DFT results

crystal & symmetry & functional & reaction energy for release of solid zinc [eV per Zn atom] & relative mass loss Δm/m$_0$ for the first Zn removal step [%] \\
\hline
Rh$_3$CuZn$_4$ & I4/mmm & r²SCAN & 0.62 & 4.1 \\